O8 Sr6 Ta1 (Fm3̄m, cubic)
functional: r2SCAN meta-GGA
E_form: -3.00 eV per atom

In2 O7 Ti2 (C2/m, monoclinic)
functional: r2SCAN meta-GGA
E_form: -2.62 eV per atom